Simulation summary

The etch reaction FeCl2(s) + pyridine(g) → FeCl2(py)(g) (py = pyridine) of crystalline FeCl2 (C2/m) was studied in rev-vdW-DF2//r²SCAN+rVV10 (remark: only r2SCAN+rVV10 has a lab check's verdict), where its overall reaction energy per atom removed equals 0.54 eV.
Within rev-vdW-DF2//r²SCAN+rVV10, the reaction Pb* + 2 F* + HNMe2(g) → Pb vacancy + PbF(NMe2)(g) + HF(g) at a top Pb atom (originally bonded to 7 F) on β-phase PbF2(111) (1.35 nm² cell) (remark: r2SCAN+rVV10 missed its lab check on which materials etch; may include a rearrangement of the surface; the vacancy's form may be peculiar to r2SCAN+rVV10) is found to have an overall reaction energy per atom removed of 3.96 eV.
Within RPBE//r²SCAN+rVV10, the reaction La* + 3 HCl(g) + TMEDA(g) → La vacancy holding 3 H + LaCl3(TMEDA)(g) (TMEDA = tetramethylethylenediamine) at a top La atom (originally bonded to 6 O) on pristine hexagonal La2O3(0001) (1.20 nm² cell) (remark: not checked against measurements) is found to have an overall reaction energy per atom removed of -3.03 eV.
The reaction Y* + 3 F* + 2 HCOOH(g) → Y vacancy + YF(HCOO)2(g) + 2 HF(g) at a top Y atom (originally bonded to 3 O and 3 F) on Y2O3(111) (bixbyite, Ia-3, fluorinated surface, 3.1 F/nm²) (1.94 nm² cell) was studied in HSE06-D3(BJ)//r²SCAN+rVV10 (remark: r2SCAN+rVV10 missed its lab check on which materials etch), where its overall reaction energy per atom removed equals 7.93 eV.
Within rev-vdW-DF2//r²SCAN+rVV10, the etch reaction SnF4(s) + 2 HBr(g) → SnF2Br2(g) + 2 HF(g) of bulk SnF4 (I4/mmm) (remark: only r2SCAN+rVV10 has a lab check's verdict) is found to have an overall reaction energy per atom removed of 0.30 eV.
Within rev-vdW-DF2//r²SCAN+rVV10, the reaction Al* + 3 F* + 2 THF(g) → AlF3(THF)2(g) at the added Al atom (originally bonded to 5 F) on α-AlF3(01-12) with one extra AlF3 formula unit (1.92 nm² cell) (remark: not checked against measurements) is found to have an overall reaction energy per atom removed of 0.59 eV.
The reaction Zr* + 4 F* + 2 PEt3(g) → Zr vacancy + ZrF4(PEt3)2(g) at a top Zr atom (originally bonded to 6 F) on β-phase ZrF4(100) (1.54 nm² cell) was studied in RPBE//r²SCAN+rVV10 (remark: not checked against measurements), where its overall reaction energy per atom removed equals 0.04 eV.
Within r²SCAN+rVV10, the reaction Cd* + 2 F* + 2 Hacac(g) → Cd vacancy + Cd(acac)2(g) + 2 HF(g) at a top Cd atom (originally bonded to 7 F) on (111) facet of CdF2 (1.50 nm² cell) (remark: this method missed its lab check on which materials etch) is found to have an overall reaction energy per atom removed of 3.96 eV.
Within RPBE//r²SCAN+rVV10, the reaction Zr* + 4 F* + CH3COOH(g) → Zr vacancy + ZrF3(CH3COO)(g) + HF(g) at a top Zr atom (originally bonded to 6 F) on β-ZrF4(100) (1.54 nm² cell) (remark: r2SCAN+rVV10 missed its lab check on which materials etch) is found to have an overall reaction energy per atom removed of 0.98 eV.
The etch reaction GaF3(s) + N2H4(g) → GaF3(N2H4)(g) of crystalline GaF3 (R-3c) was studied in RPBE//r²SCAN+rVV10 (remark: only r2SCAN+rVV10 has a lab check's verdict), where its overall reaction energy per atom removed equals -0.15 eV.
The reaction Sr* + 2 F* + 2 Si(CH3)3(OCH3)(g) → Sr vacancy + Sr(OCH3)2(g) + 2 SiF(CH3)3(g) at a top Sr atom (originally bonded to 7 F) on (111) facet of SrF2 (1.29 nm² cell) was studied in ωB97M-V//r²SCAN+rVV10 (remark: r2SCAN+rVV10 missed its lab check on which materials etch), where its overall reaction energy per atom removed equals 7.25 eV.
Within ωB97M-V//r²SCAN+rVV10, the reaction Sn* + 4 F* + PMe3(g) → Sn vacancy + SnF4(PMe3)(g) at a top Sn atom (originally bonded to 5 O and 1 F) on fluorinated rutile SnO2(110) surface with F coverage of 9.3 nm⁻² (1.29 nm² cell) (remark: not checked against measurements; sensitive to the slab's thickness) is found to have an overall reaction energy per atom removed of 4.57 eV.
Within HSE06-D3(BJ)//r²SCAN+rVV10, the reaction Ca* + 2 HCl(g) + NH3(g) → Ca vacancy holding 2 H + CaCl2(NH3)(g) at a top Ca atom (originally bonded to 5 O) on bare CaO(100) (1.37 nm² cell) (remark: not checked against measurements) is found to have an overall reaction energy per atom removed of -0.76 eV.
The reaction Hf* + 4 F* + HI(g) → Hf vacancy + HfF3I(g) + HF(g) at a top Hf atom (originally bonded to 6 F) on amorphous HfOF2 (1.39 nm² cell) was studied in r²SCAN+rVV10 (remark: this method missed its lab check on which materials etch; one site of one small amorphous model), where its overall reaction energy per atom removed equals 3.26 eV.
The etch reaction 1/2 Al2O3(s) + 3 HCl(g) + 2 PEt3(g) → AlCl3(PEt3)2(g) + 1.5 H2O(g) of crystalline Al2O3 (R-3c) was studied in rev-vdW-DF2//r²SCAN+rVV10 (remark: only r2SCAN+rVV10 has a lab check's verdict), where its overall reaction energy per atom removed equals -0.92 eV.
The reaction Sc* + 3 F* + 2 HNMe2(g) → Sc vacancy + ScF(NMe2)2(g) + 2 HF(g) at a top Sc atom (originally bonded to 6 F) on sixfold-coordinated site on ScF3(100) (1.62 nm² cell) was studied in HSE06-D3(BJ)//r²SCAN+rVV10 (remark: r2SCAN+rVV10 missed its lab check on which materials etch; includes a rearrangement of the surface; the vacancy's form may be peculiar to r2SCAN+rVV10), where its overall reaction energy per atom removed equals 7.56 eV.
Within rev-vdW-DF2//r²SCAN+rVV10, the reaction Cu* + Cl* + CH3SH(g) → Cu vacancy + Cu(SCH3)(g) + HCl(g) at a top Cu atom (originally bonded to 3 Cl) on (110) facet of CuCl (1.60 nm² cell) (remark: r2SCAN+rVV10 missed its lab check on which materials etch; the whole slab distorted, so it may not be the real surface) is found to have an overall reaction energy per atom removed of 2.81 eV.
Within HSE06-D3(BJ)//r²SCAN+rVV10, the etch reaction CuBr(s) + NH3(g) → CuBr(NH3)(g) of crystalline CuBr (F-43m) (remark: only r2SCAN+rVV10 has a lab check's verdict) is found to have an overall reaction energy per atom removed of 0.82 eV.
The reaction Pd* + 2 Cl* + H2O(g) → Pd vacancy + PdCl(OH)(g) + HCl(g) at a top Pd atom (originally bonded to 4 Cl) on α-PdCl2 (110) surface (1.55 nm² cell) was studied in RPBE//r²SCAN+rVV10 (remark: r2SCAN+rVV10 missed its lab check on which materials etch; another spin state is close in energy), where its overall reaction energy per atom removed equals 3.11 eV.
Within HSE06-D3(BJ)//r²SCAN+rVV10, the etch reaction CuCl2(s) + iPrOH(g) → CuCl(OiPr)(g) + HCl(g) of crystalline CuCl2 (C2/m) (remark: only r2SCAN+rVV10 has a lab check's verdict) is found to have an overall reaction energy per atom removed of 2.72 eV.
Within ωB97M-V//r²SCAN+rVV10, the etch reaction CuI(s) + 2 pyridine(g) → CuI(py)2(g) (py = pyridine) of crystalline CuI (F-43m) (remark: only r2SCAN+rVV10 has a lab check's verdict) is found to have an overall reaction energy per atom removed of 0.25 eV.
Within r²SCAN+rVV10, the etch reaction InF3(s) + 2 THF(g) → InF3(THF)2(g) of crystalline InF3 (R-3c) is found to have an overall reaction energy per atom removed of 1.20 eV.
The reaction Y* + 3 F* + SiCl4(g) → YF2Cl(g) + SiFCl3(g) at the added Y atom (originally bonded to 6 F) on YF3(010) with a single extra YF3 formula unit (1.66 nm² cell) was studied in RPBE//r²SCAN+rVV10 (remark: r2SCAN+rVV10 missed its lab check on which materials etch), where its overall reaction energy per atom removed equals 1.50 eV.
Within rev-vdW-DF2//r²SCAN+rVV10, the reaction Co* + 2 Cl* + Hhfac(g) → CoCl(hfac)(g) + HCl(g) at the added Co atom (originally bonded to 4 Cl) on CoCl2(10-14) with a single extra CoCl2 formula unit (1.49 nm² cell) (remark: r2SCAN+rVV10 missed its lab check on which materials etch) is found to have an overall reaction energy per atom removed of 0.97 eV.